[PBEsol with spin–orbit coupling + Landauer transport] N-decorated Σ3(112)/[1-10] STGB in fcc-Ir, interstitial segregant, 1.38 atoms/nm² of boundary (remark: the same calculation in r2SCAN missed its lab check on pure metals' clean boundaries; may not be converged): excess specific resistance relative to the clean boundary = -0.056 fΩ m², ASR (area-specific resistance) = 0.545 fΩ m², mean reflection coefficient for electrons = 50.9 %, Landauer conductance per unit cross-sectional area = 0.9334 ×10¹⁵ S/m²
[PBEsol on r2SCAN geometries] an extra Zn atom in amorphous W36Si14N50, relaxed from the largest voids, mean over sites (remark: the same calculation in r2SCAN missed its lab check; a learned potential made the glass; some hops end in hardly any well; single hops understate the barrier to diffusion): single-hop diffusion barrier, easiest hop = 1.14 eV, solution energy at the easiest hop's saddle against bulk Zn = 1.36 eV
[PBEsol ΔSCF on r2SCAN+rVV10 geometries] adsorbate-free W (110) facet, N atom (bonded to 2 C and Ti) of intact adsorbed Ti(NMe2)4, surface coverage 0.88 nm⁻² (remark: not checked against measurements; at best metastable, as a reacted form is lower; the hole is probably overscreened in this small cell; a charge-transfer final state, so the main line may lie higher): N 1s binding energy shift with respect to N bound to 2 C and one Ti in gas-phase TDMAT (work function of the adsorbate-free surface added) = 0.02 eV
[r2SCAN-D4//ωB97X-D3(BJ)] gas-phase dissociative electron attachment e⁻ + La(NEtMe)2(OH) → La(NEtMe)(OH) + NEtMe⁻ (remark: not checked against measurements): thermochemical reaction threshold ΔE(0 K) = 2.60 eV
[r2SCAN+rVV10 on rev-vdW-DF2 geometries] Ag(111) (clean surface), ordered monolayer of the sulfonic acid C12H26O3S (R-SO3H → RSO3* + ½ H2, R = dodecyl), Γ = 4.63 molecules nm⁻², 1/cell (remark: not checked against measurements): SAM formation energy per molecule vs the unfunctionalized surface and gas-phase precursor (negative if exothermic) = -2.08 eV, work function of the surface without the monolayer = 4.53 eV
[HSE] IGZO (space group P2/m), W_{In}-F_{i} complex, ordered-cation cell, In site, coordination number 6 (O), d_avg = 2.19 Å, M = 0 μB (q = +2), M = 1 μB (q = +1), metastable at q = +1: generalised configuration coordinate offset ΔQ between the +2 and +1 charge states = 2.77 amu^½ Å, peak atomic displacement for the +2/+1 charge-state pair = 0.15 angstrom
[r²SCAN] a-InGaO (In:Ga = 2:1), O atom (bonded to 3 In; 2.75 Å from the defect) at an O vacancy holding two H (charge 0; as two H on metals; the missing O was bonded to 2 In and 1 Ga; nearest metals Ga at 1.9 Å, In at 2.0 Å, In at 2.1 Å, In at 3.4 Å and In at 3.8 Å) (remark: not checked against measurements; a learned potential made the glass; the structure isn't a minimum in HSE06; includes a lasting rearrangement of the glass; with the core hole its sign may differ): O 1s binding energy shift in the initial-state approximation, relative to the O mean in the pristine film = -0.21 eV, defect-induced initial-state shift in the O 1s binding energy of the same atom = 0.03 eV
[B3LYP-D4/C-PCM] low-k OSG Si-C scission by 2 HF (aqueous, cluster model Si(OH)F2-CH3), with 3 extra water molecules treated explicitly, 1 mol L⁻¹ preassembled etchant, via an associative pathway (remark: this method missed its lab check; B3LYP-D4 and ωB97M-V disagree, so the saddle may be misplaced): G(top) − G(bottom) at 25 °C for the two points that set the ωB97M-V barrier = 173.8 kJ/mol
[r2SCAN molecular dynamics] Si(100)-(2×1), with one Br on each dimer atom, one impact of a neutral 25 eV Ar atom, incident along the normal, aimed at a point 0.1 Å from the middle of the widest gap between the top atoms, on a line that passes 1.90 Å from Si 1.2 Å below the top and 0.15 Å from Si 2.5 Å below the top, slab at 0 K, depths below the host's highest atom, negative above it (remark: one trajectory, not a mean): ΔE_pot(t = 568 fs) = 13.56 eV
[optB88-vdW//rev-vdW-DF2] SiH3CH3 adsorbed on Ni-terminated δ-Ni2Si(100) (axes b < a < c) precovered with 22.9 Ni per nm², in-plane cell area 1.05 nm² (remark: the same calculation in rev-vdW-DF2 missed its lab check on clean surfaces; an adsorbed state may be short-lived; it may split as it lands): E_ads (negative if bound) = -1.68 eV, ΔΔE_ads vs. clean surface (positive = weaker binding) = -0.02 eV
[transition-state theory with Eckart tunneling on ωB97M-V//ωB97X-D3(BJ)] gas-phase reaction SiCl4 + HBr → SiBrCl3 + HCl (remark: this method missed its lab check on rates): log10(k_∞/cm³ molecule⁻¹ s⁻¹) at 100 °C = -37.3, log10(k_∞/cm³ molecule⁻¹ s⁻¹) at 200 °C = -32.1, log10(k_∞/cm³ molecule⁻¹ s⁻¹) at 300 °C = -28.6, log10(k_∞/cm³ molecule⁻¹ s⁻¹) at 400 °C = -26.2
[RPBE] Rh (space group Fm-3m), in shear on (001) along [110], other stresses relaxed (remark: the same calculation in r2SCAN missed its lab check; in r2SCAN an instability sets in before the peak): ideal shear strength (first maximum of the true stress) = 20.8 GPa
[DD-PBE0 on HSE06 geometries] aluminum nitride, B_{Al}-C_{N} complex, charge 0, spin 1/2, about C1 symmetry, nucleus: N with 4 Al at 1.89 to 1.91 Å, 3.03 Å from the atom with the most spin: a_iso(¹⁴N) = 6.81 MHz, dipolar hyperfine coupling T of ¹⁴N (A∥ = A_iso + 2T) = 2.77 MHz, e²Qq/h (¹⁴N) = 0.36 MHz, atomic spin population (Voronoi partitioning) = 0.050 electrons
[HSE] indium on the hafnium site near the interface of a-HfO2 on a-In3GaZn2O8, 0.7 Å from interface 2 in a-HfO2, coordinated by 8 O (remark: one site in one model; a metastable level; the glass itself may hold the carrier; this method missed its lab check; includes rebonding): vertical trap level E_T − E_V(a-In3GaZn2O8) for charge 0 → -1 = 2.71 eV, E_rel (q: 0 → -1, after the vertical transition) = 1.75 eV, vertical trap level E_T − E_V(a-In3GaZn2O8) for charge -1 → 0 = 0.21 eV, E_rel (q: -1 → 0, after the vertical transition) = 0.75 eV, mass-weighted structural difference between the equilibrium geometries in charge states 0 and -1 = 6.1 amu^½ Å
[r²SCAN] 4H-silicon carbide (space group P63mc), Mg_{Si}-C_{i} complex, 4H polytype, charge +1, Cs symmetry, local vibrational mode: the 2nd highest of 8 (remark: may lie within the host's longitudinal optical band): harmonic wavenumber ν̃ = 992 cm^-1, harmonic frequency with ¹³C substituted for ¹²C at the defect C atom = 988 cm^-1, harmonic mode frequency ω (defect Mg as ²⁶Mg instead of ²⁴Mg) = 989 cm^-1, harmonic frequency with ¹³C replacing one ¹²C atom 1.89 Å from the defect's Mg = 972 cm^-1
[PW6B95-D3(BJ)//ωB97X-D3(BJ)] product adduct in the gas-phase ligand-exchange reaction of SiHI2CH3 with Al(CH3)3 to give SiI2(CH3)2 and AlH(CH3)2, multiplicity: singlet (remark: not checked against measurements): ΔH_298 with respect to the isolated reactants = -51.8 kJ/mol